Compound  Symmetry  System  Functional  Remark  Result
RbIO2F2  Pca21  (100) surface, 12.7 Å film  HSE  -  computed band gap 5.70 eV
Pt3Cu2Al10  C2/m  neutral Al-on-Pt antisite (site 1 of 2), 45-atom cell  GGA-PBEsol  -  density of states within about 0.4 eV of the Fermi level 0.333 states/eV per atom
Nb<sub>4</sub>B<sub>2</sub>SnAs(11-20)  P-6m2, No. 187  5.0 Å film  HSE  -  computed band gap 0.00 eV
ScBr3  R-3  sheet, 1 layer  HSE06+D3  -  electron affinity 3.64 eV
PbCdSe<sub>2</sub>  P6<sub>3</sub>mc, No. 186  -  rev-vdW-DF2  -  mean electron effective mass 0.27 electron masses
La<sub>2</sub>Ir<sub>4</sub>CuGa<sub>3</sub>  P-4m2, No. 115  neutral Ga antisite on the Ir site (GaIr) (site 1 of 3), 30-atom cell, from the pure elements  r²SCAN  -  formation energy 0.82 eV
RhZn<sub>15</sub>  P312, No. 149  neutral interstitial C (C<sub>i</sub>), 48-atom cell  r²SCAN  -  density of states within about 0.4 eV of the Fermi level 0.233 states/eV per atom
ordered Cu<sub>2</sub>HgSiTe<sub>2.5</sub>S<sub>1.5</sub>  P1, No. 1  -  optB88-vdW  doubtful: it includes the strain energy of another functional's geometry  energy of mixing from Cu2HgSiS4 and Cu2HgSiTe4 in the Pmn21 structure 30.47 meV/atom
ScIn2Ga2N5  R3m  neutral F interstitial, 30-atom cell, from the pure elements  GGA-PBEsol  -  formation energy -0.26 eV
TiCuAl<sub>3</sub>  P3m1, No. 156  -  MACE-MPA-0 (machine-learned potential)  -  volume 16.4 Å³ per atom
CaHfN<sub>2</sub>  R-3m, No. 166  -  HSE  -  lattice constant a 3.279 Å; lattice constant c 16.75 Å
3R-ScCuO<sub>2</sub>  -  Cr replacing Sc (CrSc), 1 in 7  GGA-PBEsol  -  net spin moment of the cell 3 μB; largest spin moment on one atom 2.767 μB
Mg<sub>2</sub>ZnO<sub>3</sub>  Cmc2<sub>1</sub>, No. 36  -  PBEsol+D3(BJ)  doubtful: it includes the strain energy of another functional's geometry  formation energy -2.29 eV per atom
ordered MoS<sub>1.75</sub>Te<sub>0.25</sub>  P3m1, No. 156  In replacing Mo (InMo) (site 4 of 4), 1 in 12  rVV10  -  substitution energy 3.47 eV
Ta<sub>4</sub>BP  I422, No. 97  -  HSE  -  computed band gap 0.00 eV
SrNi2ZnF8  Cmmm  -  PBEsol+DMFT  -  computed band gap 6.87 eV
AsP<sub>3</sub>  R3, No. 146  -  HSE  -  lattice constant a 7.866 Å; lattice constant c 4.525 Å; density 3.449 g/cm³; mean distance to the nearest neighbour 2.253 Å; mean distance from As to its 3 nearest neighbours 2.363 Å
BaRhPt2Ga4  R-3m  (10-10) surface, 6.1 Å film  GGA-PBEsol  -  density of states within about 0.2 eV of the Fermi level 0.599 states/eV per atom
Hf<sub>2</sub>TaS<sub>2</sub>Se<sub>4</sub>  P3m1, No. 156  neutral missing Ta atom (VTa), 36-atom cell  r²SCAN+D3(BJ)  -  mean outward shift of the defect site's first shell of neighbours 0.022 Å; largest shift of a host atom 0.130 Å
copper  Fm-3m, No. 225  substitutional Ga (GaCu), 1 in 27  LDA  -  density of states within about 0.4 eV of the Fermi level 0.280 states/eV per atom
ordered Hf<sub>0.6</sub>Zr<sub>0.2</sub>Ti<sub>0.2</sub>Se<sub>2</sub>  Cm, No. 8  two-dimensional crystal, 2 layers  r²SCAN  -  electron affinity 5.32 eV
ordered Ta<sub>0.5</sub>Nb<sub>0.5</sub>VO<sub>3</sub>  R3, No. 146  Mo replacing vanadium (Mo<sub>V</sub>) (site 1 of 2), 1 in 8  GGA-PBEsol  -  substitution energy 1.38 eV
Ag2GaAl6  C2/m  -  r²SCAN+SOC  -  density of states within about 0.4 eV of the Fermi level 0.387 states/eV per atom
ordered Zn<sub>0.5</sub>Hg<sub>0.5</sub>As<sub>2</sub>  F222, No. 22  -  r²SCAN  doubtful  lattice constant c 11.46 Å
IrAg<sub>2</sub>CuAl<sub>4</sub>(11-20)  P3m1, No. 156  6.3 Å film  PET-OMat-S (machine-learned potential)  doubtful: the cells may differ in a second way, such as a distortion that only some of them made, so their differences needn't come from the stated change  surface energy 1.13 J/m²
Co3Si  Cmcm  (001) surface, 10.9 Å film  BLYP  doubtful: it includes the strain energy of another functional's geometry  surface energy 1.85 J/m²
Ba<sub>2</sub>IrO<sub>3</sub>(001)  Immm, No. 71  13.3 Å film  HSE03  -  density of states within about 0.2 eV of the Fermi level 0.251 states/eV per atom
Y2NiIn  -  (110) film, about 7 Å thick (on the ordered crystal's own axes), with Ga for the outermost In  r²SCAN  -  density of states within about 0.2 eV of the Fermi level 0.757 states/eV per atom
BaIn<sub>2</sub>O<sub>4</sub>  P2<sub>1</sub>/m, No. 11  Ga replacing In (GaIn) (site 1 of 2), 1 in 8  SOGGA  doubtful: it includes the strain energy of another functional's geometry  substitution energy -0.28 eV
Al<sub>32</sub>P<sub>20</sub>SiAs<sub>11</sub>  Cm, No. 8  -  HSE  -  computed widest gap near the Fermi level 2.135 eV; computed gap between filled and empty levels 0.000 eV
SrNi<sub>3</sub>Ge<sub>2</sub>(10-10)  P6<sub>3</sub>/mmc, No. 194  6.9 Å film  HISS  -  computed band gap 0.00 eV
Nb<sub>17</sub>ReN<sub>18</sub>  R3m, No. 160  -  r²SCAN  -  density of states within about 0.4 eV of the Fermi level 0.156 states/eV per atom